r²SCAN predicts that triclinic NbGa₃Ra₃Si₂O₁₄ (P1, #1) has a high-frequency relative permittivity of 3.42, a lowest Γ-point optical vibrational wavenumber of 58 cm^-1, a highest Γ-point phonon frequency including LO–TO splitting of 1021 cm^-1 and an average frequency of the IR-active modes of 124 cm^-1.